When the reaction Ru(tmm)(CO)3 → Ru(tmm)(CO)2* + CO* (Ru(tmm)(CO)3 = tricarbonyl(trimethylenemethane)ruthenium) at a full inhibitor layer of iodoethane (bound by EtI → C2H4* + I* + ½ H2; 2.5 per nm²) on bare Ru(0001) (1.57 nm² cell) is calculated with rev-vdW-DF2//r²SCAN+rVV10 (remark: not checked against measurements; the inhibitors move aside, over an unknown barrier), the reaction energy (from the separated reactants to the adsorbed products) is -0.96 eV.
When Ni(dmap)2 adsorbed on Si-terminated NiSi2(111) (dmap: 1-dimethylamino-2-propoxide) is calculated with rev-vdW-DF2, the zero-point energy change on adsorption is 0.05 eV, the net Bader charge on the adsorbate is -0.13 e, the work function change on adsorption (one adsorbate per 1.54 nm²) is -1.39 eV and the highest harmonic wavenumber of the adsorbate is 3076 cm-1.